First-principles data

Within GGA-PBEsol, Br2CaN2Sr3 (Pm) is found to have a VRH shear modulus G of 31.22 GPa, a modulus of elasticity (Hill average) of 78.08 GPa, a frequency of the highest optical mode at Γ in the computed cell of 413.8 cm-1, a mixing enthalpy with respect to R-3m Sr2NBr and R-3m Ca2NBr of 11.54 meV/atom, a polycrystalline Poisson's ratio ν (Hill average) of 0.250 and a longitudinal acoustic velocity (polycrystalline average) of 4.591 km s⁻¹. Within GGA-PBEsol, Ag2CO3 (P21/m) is found to have a wavenumber of the lowest-lying optical phonon at the Brillouin zone centre (negative if imaginary) of 17.29 cm-1. IrMgTi2 (Fm-3m) was studied in PBEsol+DMFT, where its largest long-lived d-shell local moment in the paramagnetic state equals 0.252 μB, its largest instantaneous d-shell moment m_inst equals 1.686 μB and its mass enhancement m*/m equals 1.252. Within GGA-PBEsol, Cl6NbV (I4/mmm) (remark: not the ground state; doubtful) is found to have a largest atomic spin magnetic moment of 2.009 μB. Within GGA-PBEsol, Si3TaTi2 (P2/m) is found to have a wavenumber of the lowest-lying optical phonon at the Brillouin zone centre (negative if imaginary) of 36.71 cm-1. LuPt (Cmcm) (on the lattice of YPt) was studied in r²SCAN, where its mean nearest-neighbour distance equals 2.885 Å and its mean Lu-site bond distance (CN = 7) equals 2.977 Å. GeO3Zn ilmenite (-1.2% biaxial strain in the (0001) plane) was studied in GGA-PBEsol, where its wavenumber of the lowest-lying optical phonon at the Brillouin zone centre (negative if imaginary) equals 129.5 cm-1, its mean clamped-ion dielectric constant equals 4.396, its static refractive index n(0) averaged over directions equals 2.096 and its signed birefringence (n_ε − n_ω) equals -0.028. Within r²SCAN, Al3AsNP (P3m1) (+0.5% biaxial strain in the (11-20) plane) is found to have a relative change in the (11-20) interplanar spacing of -0.460 %. ScZrRuAu (P4mm) (on the lattice of ScZrRuRh) was studied in DFT-LDA, where its near-Fermi-level density of states (DOS, window half-width ≈ 0.2 eV) equals 0.658 states/eV per atom. Within GGA-PBEsol, AuScTe2 (R-3m) (remark: without LO-TO splitting) is found to have a highest optical phonon frequency at Γ of 251 cm-1. Al7Pt (P2/m) was studied in SCAN, where its mean atomic volume equals 15 A^3/atom. Within HSE, BrCl5Fr2Mn2 (Amm2) (remark: not the ground state) is found to have a mean atomic volume of 32 A^3/atom.